Calculated properties

Al₂B₂SbP₃ (#42)
functional: DFT-PBEsol
alloy formation enthalpy from the P4̄m2 parent compounds AlBSb₂ and AlBP₂: 43.56 meV per atom